DFT results

PBEsol+SOC predicts that C₁₄H₂₆NiO₆ (P1̄) (remark: doubtful) has an average electron effective mass of 8.76 m_e. TASK predicts that RbAlP (C2/m) (+0.8% uniaxial strain along [010]) has an average electron effective mass of 0.59 m_e. r2SCAN predicts that Hf2ZrNi4As4 (I-42m) (remark: doubtful) has an average electron effective mass of 0.59 m_e. TASK gives the radium tin fluoride RaSnF₆ (R3̄) an average electron effective mass of 0.77 m_e. HSE06 predicts that the magnesium tin lead telluride MgSn₂PbTe₄ (P2/m) (remark: doubtful: the gap is so narrow that the bands may be inverted) has an average electron effective mass of 0.20 m_e. PBEsol predicts that the copper titanium sulfide Cu₂TiS₃ (Cc) (fixed Cu₂SnS₃ cell) (remark: doubtful) has an average electron effective mass of 1.10 m_e. SCAN gives the strontium calcium ruthenium hydride SrCaRuH₆ (F4̄3m) an average electron effective mass of 0.72 m_e. PBEsol+D3 predicts that In₂Ga₂GeO₈ (C2/m) (biaxially strained by -3% in the (001) plane) has an average electron effective mass of 0.24 m_e.